DFT results

According to HSE06 ΔSCF on r2SCAN+rVV10 geometries, a Cl atom (bonded to Al; accepting an H bond from O; one of 2 alike) of intact adsorbed AlMeCl2 on α-cristobalite SiO2(101) slab with single (Q3) silanols at a coverage of 4.9 nm⁻² (adsorbed at an areal density of 0.61/nm²) (remark: not checked against measurements) has a core-level Cl 2p3/2 binding-energy shift (relative to Cl bonded to Al in gaseous AlMeCl2) of -1.11 eV.